Calculated properties

Within RPBE//rev-vdW-DF2, N2H4(ads) → NH2NH(ads) + H(ads) on Rh(111) at a NH precoverage of 4.0 nm⁻² (supercell area of 1.01 nm²) (remark: not checked against measurements) is found to have a reaction energy relative to isolated adsorbed species, without coadsorbate interactions of 0.09 eV.